{"compound": "Zr3Ti3N", "space_group": "Fd-3m", "method": "DFT-r2SCAN", "nearest neighbours (Zr–N) [Å]": 2.32, "nearest neighbours (Ti–Ti) [Å]": 2.70}
{"compound": "InZnTiHf", "space_group": "P4mm, No. 99", "method": "DFT-r2SCAN", "nearest neighbours (Ti–Zn) [Å]": 2.78, "nearest neighbours (Hf–Zn) [Å]": 2.86, "nearest neighbours (In–In) [Å]": 2.99}